- Y2Mg7 [No. 160]: r²SCAN average volume per atom 25.6 Å3/atom
- Sr2ScO2(BO3) [Ima2]: HSEsol average volume per atom 12.4 Å3/atom
- AgAlSiS4 [No. 82]: HSE06 average volume per atom 21.7 Å3/atom
- Al5Cr2V5O18 [No. 147]: HSE06 average volume per atom 9.3 Å3/atom